r²SCAN+rVV10 with HSE06 band edges gives hexagonal CdSe (10-10) with a cubic YbPd (111) overlayer (remark: this method failed a lab check: a barrier's change between two metals on one substrate) an electron barrier of -0.0199 eV and a hole barrier of 1.48 eV. r²SCAN+rVV10 with HSE06 band edges gives the monolayer WSe2/TiSe2 interface (remark: this method failed a lab check: a barrier's change between two contacts, against spectra) an electron barrier of 1.78 eV and a hole barrier of -0.0335 eV. r²SCAN+rVV10 with HSE06 band edges predicts that cubic ZnAl2O4 (110) with a rhombohedral Ni3S2 (01-12) overlayer, lattice match 2 (remark: this method failed a lab check: a barrier's change between two metals on one substrate) has an electron barrier of 2.20 eV and a hole barrier of 3.84 eV. r²SCAN+rVV10 with HSE06 band edges gives orthorhombic BeO2H2 (101) with an orthorhombic CuTe (001) overlayer (remark: this method failed a lab check: a barrier's change between two metals on one substrate) an electron barrier of 3.70 eV and a hole barrier of 3.91 eV. As measured, Be on Si has a Schottky barrier for electrons of 0.75 eV (lightly doped n-type, diode saturation current) and a Schottky barrier for holes of 0.56 eV (p-type). r²SCAN with HSE06 band edges gives Be on Si(110) an electron barrier of 0.255 eV and a hole barrier of 0.864 eV. r²SCAN+rVV10 with HSE06 band edges gives Fm-3m Al(100) on P42/ncm AuI(001) (remark: this method failed a lab check: a barrier's change between two metals on one substrate) an electron barrier of 1.20 eV and a hole barrier of 0.905 eV. r²SCAN+rVV10 with HSE06 band edges gives cubic BeSe (111)A with an orthorhombic WTe2 (001) overlayer, lattice match 2 (remark: this method failed a lab check: a barrier's change between two metals on one substrate) an electron barrier of 2.95 eV and a hole barrier of 0.387 eV. r²SCAN+rVV10 with HSE06 band edges predicts that Fm-3m Au(110) on Pnma SrHfO3(001), fit 2 (remark: this method failed a lab check: a barrier's change between two metals on one substrate) has an electron barrier of 2.89 eV and a hole barrier of 2.85 eV. r²SCAN+rVV10 with HSE06 band edges predicts that P63/mmc Co(0001) on P63/mmc TlInS2(0001) (remark: this method failed a lab check: a barrier's change between two metals on one substrate) has an electron barrier of 0.0128 eV and a hole barrier of 0.771 eV. r²SCAN+rVV10 with HSE06 band edges predicts that orthorhombic MgB7 (001) with a cubic Au (111) overlayer (remark: this method failed a lab check: a barrier's change between two metals on one substrate) has an electron barrier of 0.902 eV and a hole barrier of 1.25 eV. r²SCAN+rVV10 with HSE06 band edges predicts that rhombohedral CaSnO3 (10-14) with a tetragonal Pd4Se (100) overlayer (remark: this method failed a lab check: a barrier's change between two metals on one substrate) has an electron barrier of 1.50 eV and a hole barrier of 3.30 eV. r²SCAN+rVV10 with HSE06 band edges predicts that R-3m Pt2Te3(0001) on Ia-3 Dy2O3(110) (remark: this method failed a lab check: a barrier's change between two metals on one substrate; 4f levels left out) has an electron barrier of 3.53 eV and a hole barrier of 1.96 eV.